First-principles data

Calculations on the (0 0 1) facet of Ni6SbTe2 (I4mm) (without spin polarization) with r2SCAN+rVV10 yield a surface energy γ of 0.60 J/m². With DFT (r2SCAN), we obtain for the (10-12) surface of K4Hf5O12 (P-3m1) a surface energy γ of 1.08 J/m². With DFT (r2SCAN), we obtain for the (11-1) surface of Sr2MgUO6 (P21/c) a surface energy γ of 1.12 J/m². With r2SCAN+rVV10, we obtain for the (01-11) facet of SnH6S2Cl6 (P321) (remark: perhaps lowered by a distortion) a surface energy γ of 0.11 J/m². With DFT (r2SCAN), we obtain for the (3 1 0) facet of BaGe6N8 (Imm2) a surface energy γ of 1.75 J/m². With DFT (r2SCAN), we obtain for the (10-11) surface of hexagonal ZrO (P-62m) a surface energy γ of 1.68 J/m². With DFT (r2SCAN), we obtain for the (0 0 1) facet of Th5Ge4S (I4/m) a surface energy γ of 0.91 J/m². Calculations on the (1 0 0) facet of Ni(BF4)F (C2/c) with DFT (r2SCAN) yield a surface energy γ of 0.35 J/m². With DFT (r2SCAN), we obtain for the (0 0 1) facet of Er3B5O12 (Pmna) (remark: may be polar) a surface energy γ of 2.06 J/m². Calculations on the (20-23) surface of 6H-SiC (P63mc) with DFT (r2SCAN) (remark: may be polar) yield a surface energy γ of 3.57 J/m². Measurements on SiC (phase not stated) find a mean surface energy of 2.8 J/m² (ceramic). Calculations on the (10-12) facet of GeAs4Te7 (P-3m1) with r2SCAN+D4 yield a surface energy γ of 0.33 J/m². With DFT (r2SCAN), we obtain for the (1 0 2) facet of MnCoAl2 (P4/mmm) a surface energy γ of 1.94 J/m². With DFT (r2SCAN), we obtain for the (041) surface of Sc3AlSi2 (Cmcm) a surface energy γ of 1.37 J/m². Calculations on the (21-30) facet of CoAuO2 (P63/mmc) (without spin polarization) with DFT (r2SCAN) yield a surface energy γ of 1.58 J/m². With r2SCAN+rVV10, we obtain for the (1 0 1) facet of ordered ZnGe0.5Si0.5P2 (I-4) a surface energy γ of 1.15 J/m². Calculations on the (0 0 1) facet of Sn2P2S6 (P21/c) with r2SCAN+rVV10 yield a surface energy γ of 0.27 J/m². Calculations on the (20-21) facet of ScIrGe (P-62m) with DFT (r2SCAN) yield a surface energy γ of 1.79 J/m². Calculations on the (010) surface of CaPbZr2O6 (P1) with DFT (r2SCAN) yield a surface energy γ of 1.16 J/m². Calculations on the (1 0 0) facet of SrPtIn4 (Cmcm) with r2SCAN+rVV10 yield a surface energy γ of 0.99 J/m². With r2SCAN+rVV10, we obtain for the (20-1) surface of Ba6BiP3 (P21/m) (remark: perhaps lowered by a distortion) a surface energy γ of 0.57 J/m². Calculations on the (10-1) surface of NaNi3O6 (C2/m) with DFT (r2SCAN) yield a surface energy γ of 0.89 J/m². With r2SCAN+rVV10, we obtain for the (0001) facet of MgSb2Te4 (R-3m) a surface energy γ of 0.15 J/m². Calculations on the (0 2 1) facet of CaMgF4 (C2/c) with DFT (r2SCAN) yield a surface energy γ of 0.54 J/m². Calculations on the (10-10) facet of Ba4Nb2O9 (P63/m) with DFT (r2SCAN) yield a surface energy γ of 0.84 J/m².